First-principles data

Within r2SCAN + SOC + Boltzmann transport with a constant mean free path, LuPdGe (space group Imm2) (r2SCAN structure, axes a < c < b) (remark: the same calculation in r2SCAN missed its lab check; so anisotropic that a polycrystal's value can lie far from the mean) is found to have an ordinary low-field Hall coefficient R_H for B ∥ a at 295 K (negative for electrons) of 2.21 ×10⁻¹⁰ m³/C, a low-field ordinary Hall constant at 295 K for a field applied along the b direction (positive if hole-like) of 6.28 ×10⁻¹⁰ m³/C, an ordinary Hall coefficient R_0 in the low-field limit (T = 295 K, H ∥ c, negative for electrons) of 4.63 ×10⁻¹⁰ m³/C and an ordinary Hall coefficient R_0 in the weak-field limit at 295 K, averaged over directions (negative for electron-like carriers) of 4.38 ×10⁻¹⁰ m³/C.

La3Rh4Ge4 (space group Immm, #71) (r2SCAN-optimized geometry with lattice parameters a < b < c) was studied in LAK + Boltzmann transport with a constant mean free path (remark: the same calculation in r2SCAN missed its lab check; so anisotropic that a polycrystal's value can lie far from the mean), where its ordinary low-field Hall coefficient R_H for B ∥ a at 295 K (negative for electrons) equals 9.10 ×10⁻¹⁰ m³/C, its low-field ordinary Hall constant at 295 K for a field applied along the b direction (positive if hole-like) equals 0.227 ×10⁻¹⁰ m³/C, its ordinary Hall coefficient R_0 in the low-field limit (T = 295 K, H ∥ c, negative for electrons) equals -3.78 ×10⁻¹⁰ m³/C and its ordinary Hall coefficient R_0 in the weak-field limit at 295 K, averaged over directions (negative for electron-like carriers) equals 1.85 ×10⁻¹⁰ m³/C.

TaS3 (space group C2/m, #12) (r2SCAN-relaxed structure, b < c < a) was studied in r2SCAN + Boltzmann transport with a constant mean free path (remark: this method missed its lab check; without dispersion, so weakly bound layers or chains may lie too far apart; the mean Hall coefficient's sign depends on the scattering that is assumed; may not be converged; the bands' parts of the mean Hall coefficient nearly cancel, so unequal scattering could change even its sign; so anisotropic that a polycrystal's value can lie far from the mean; numerically unsure, as it hardly conducts in one direction), where its ordinary Hall coefficient R_0 in the weak-field limit at 295 K, averaged over directions (negative for electron-like carriers) equals 3.36 ×10⁻¹⁰ m³/C.